Calculated properties

Q: What does DD-r²SCAN give for a Ge atom occupying a Si lattice site neighboring a P atom occupying a Si lattice site in beta-Si$_{3}$N$_{4}$ in P6$_{3}$/m (total spin moment of 0 μB in the -1 charge state and 1 μB in the -2 charge state, with a metastable structure in the -2 charge state) (remark: it has rearranged away from the named sites; one charge is never the lowest (negative U); such values missed their lab check)?
A: The optical ionization energy (vertical) for electron detrapping from charge -2 is 2.53 eV and the vertical optical emission energy, defect to valence band, charge -2 before capture is 4.42 eV.

Task: estimate the DFT-r2SCAN result for interstitial Ru in 4H-SiC in P63mc (net spin 1 μB at charge -1 and 0 μB at charge -2) (remark: such energies were too low in their lab check).
Answer: optical ionization energy (vertical) for electron detrapping from charge -2 1.02 eV and vertical optical emission energy, defect to valence band, charge -2 before capture 1.59 eV

Q: What does DFT-r2SCAN give for Au on Zn's site in wurtzite ZnO in P63mc (net spin 1 μB at charge 0 and 0 μB at charge -1) (remark: such energies were too low in their lab check)?
A: The optical ionization energy (vertical) for electron detrapping from charge -1 is 1.04 eV and the vertical optical emission energy, defect to valence band, charge -1 before capture is 0.22 eV.

Q: What does DD-r²SCAN give for a Ti atom occupying a Si lattice site in Si$_{2}$N$_{2}$O in Cmc2$_{1}$ (N↑ − N↓ equivalent to 1 μB at q = -1 and 2 μB at q = -2) (remark: one charge is never the lowest (negative U); such values missed their lab check)?
A: The optical ionization energy (vertical) for electron detrapping from charge -2 is 1.76 eV and the vertical optical emission energy, defect to valence band, charge -2 before capture is 6.28 eV.

Q: What does DD-r²SCAN give for an interstitial B atom in α-quartz SiO$_{2}$ (N↑ − N↓ equivalent to 0 μB at q = +3 and 1 μB at q = +2) (remark: one charge is never the lowest (negative U); an unsure charge correction; such values missed their lab check)?
A: The optical ionization energy (vertical) for electron detrapping from charge +2 is 9.32 eV and the vertical optical emission energy, defect to valence band, charge +2 before capture is 1.26 eV.

Task: estimate the HISS result for Sb on Hf's site in HfSiO4 in I41/amd (net spin 1 μB at charge -2 and 0 μB at charge -3) (remark: one charge is never the lowest (negative U); a lower electronic state was found; such values missed their lab check).
Answer: optical ionization energy (vertical) for electron detrapping from charge -3 3.75 eV and vertical optical emission energy, defect to valence band, charge -3 before capture 4.46 eV

Task: estimate the DFT-r2SCAN result for a Zr atom occupying an Y lattice site in bixbyite Y$_{2}$O$_{3}$ (on Y bonded to 6 O at 2.28 Å on average, magnetization 1 μB per cell at charge 0 and 0 μB per cell at charge -1, not the lowest-energy form at charge 0) (remark: such energies were too low in their lab check).
Answer: optical ionization energy (vertical) for electron detrapping from charge -1 1.19 eV

Q: What does DFT-HSE06 give for a Mg atom occupying a Ti lattice site in anatase TiO$_{2}$ in I4$_{1}$/amd (N↑ − N↓ equivalent to 2 μB at q = +2 and 1 μB at q = +1) (remark: the same atoms are lower as another defect; the host also self-traps holes; such energies were too low in their lab check)?
A: The vertical excitation energy from the VBM to the defect level, initial charge state +2 is 2.03 eV.

Task: estimate the DD-r²SCAN result for a Cl atom occupying an O lattice site in monoclinic ZrO$_{2}$ in P2$_{1}$/c (oxygen site having 3 zirconium neighbours, mean distance 2.09 Å, excess of spin-up over spin-down worth 1 μB at charge 0 and 0 μB at charge -1) (remark: a lower electronic state was found; such values missed their lab check).
Answer: optical ionization energy (vertical) for electron detrapping from charge -1 1.03 eV

Q: What does HISS give for a W atom occupying an Al lattice site in AlN (N↑ − N↓ equivalent to 4 μB at q = -1 and 5 μB at q = -2) (remark: such values missed their lab check)?
A: The optical ionization energy (vertical) for electron detrapping from charge -2 is 1.97 eV and the vertical optical emission energy, defect to valence band, charge -2 before capture is 4.65 eV.

Task: estimate the DFT-HSE06 result for a Sb atom occupying a Ga lattice site in β-Ga$_{2}$O$_{3}$ (gallium site having 6 oxygen neighbours, mean distance 2.00 Å, excess of spin-up over spin-down worth 0 μB at charge +2 and 1 μB at charge +1) (remark: one charge is never the lowest (negative U); such energies were too low in their lab check).
Answer: optical ionization energy (vertical) for electron detrapping from charge +1 1.82 eV

Q: What does DD-r²SCAN give for an interstitial N atom in ordered Hf$_{0.5}$Zr$_{0.5}$O$_{2}$ in Pc (N↑ − N↓ equivalent to 0 μB at q = +1 and 1 μB at q = 0) (remark: a lower electronic state was found; such values missed their lab check)?
A: The optical ionization energy (vertical) for electron detrapping from charge 0 is 5.68 eV.

Q: What does DFT-r2SCAN give for a Nb atom occupying a Hf lattice site neighboring a Si atom occupying a Hf lattice site in monoclinic HfO$_{2}$ in P2$_{1}$/c (total spin moment of 1 μB in the 0 charge state and 2 μB in the -1 charge state, with a metastable structure in the -1 charge state) (remark: such energies were too low in their lab check)?
A: The optical ionization energy (vertical) for electron detrapping from charge -1 is 1.16 eV.

Task: estimate the DFT-HSE06 result for Ge at a substitutional site neighboring Mg at a substitutional site in cubic diamond (C) (N↑ − N↓ equivalent to 1 μB at q = -1 and 0 μB at q = -2) (remark: it has rearranged away from the named sites; the pair isn't bound at some charges; such energies were too low in their lab check).
Answer: optical ionization energy (vertical) for electron detrapping from charge -2 0.78 eV and vertical optical emission energy, defect to valence band, charge -2 before capture 4.52 eV

Task: estimate the HISS result for interstitial Al in α-Al2O3 in R-3c (net spin 0 μB at charge +3 and 1 μB at charge +2) (remark: one charge is never the lowest (negative U); such values missed their lab check).
Answer: optical ionization energy (vertical) for electron detrapping from charge +2 5.11 eV and vertical optical emission energy, defect to valence band, charge +2 before capture 4.34 eV

Task: estimate the DD-r²SCAN result for an interstitial H atom in cubic CaF$_{2}$ (N↑ − N↓ equivalent to 0 μB at q = +1 and 1 μB at q = 0) (remark: one charge is never the lowest (negative U); such values missed their lab check).
Answer: optical ionization energy (vertical) for electron detrapping from charge 0 11.00 eV and vertical optical emission energy, defect to valence band, charge 0 before capture 1.77 eV

Q: What does DD-r²SCAN give for a vacancy on the S sublattice in cubic ZnS (N↑ − N↓ equivalent to 0 μB at q = 0 and 1 μB at q = -1) (remark: such values missed their lab check)?
A: The optical ionization energy (vertical) for electron detrapping from charge -1 is 1.51 eV and the vertical optical emission energy, defect to valence band, charge -1 before capture is 2.43 eV.

Task: estimate the DFT-HSE06 result for a vacancy on the O sublattice in cubic Sc$_{2}$O$_{3}$ (N↑ − N↓ equivalent to 0 μB at q = 0 and 1 μB at q = -1) (remark: such energies were too low in their lab check).
Answer: optical ionization energy (vertical) for electron detrapping from charge -1 1.06 eV and vertical optical emission energy, defect to valence band, charge -1 before capture 4.65 eV

Q: What does HISS give for a F atom occupying an O lattice site neighboring a vacancy on the In sublattice in c-In$_{2}$O$_{3}$ (indium site having 6 oxygen neighbours, mean distance 2.19 Å, excess of spin-up over spin-down worth 2 μB at charge +2 and 1 μB at charge +1) (remark: the same atoms are lower as another defect; the host also self-traps holes; such values missed their lab check)?
A: The vertical excitation energy from the VBM to the defect level, initial charge state +2 is 2.39 eV.

Q: What does HISS give for a Cr atom occupying a La lattice site in hexagonal La$_{2}$O$_{3}$ in P-3m1 (N↑ − N↓ equivalent to 5 μB at q = -2 and 4 μB at q = -3) (remark: one charge is never the lowest (negative U); the spin is unsure; it has rearranged away from the named sites; such values missed their lab check)?
A: The optical ionization energy (vertical) for electron detrapping from charge -3 is 1.38 eV.

Q: What does DFT-r2SCAN give for interstitial As in zinc-blende GaAs in F-43m (net spin 0 μB at charge +1 and 1 μB at charge 0, in a metastable form at charge 0) (remark: such energies were too low in their lab check)?
A: The optical ionization energy (vertical) for electron detrapping from charge 0 is 0.86 eV and the vertical optical emission energy, defect to valence band, charge 0 before capture is 0.10 eV.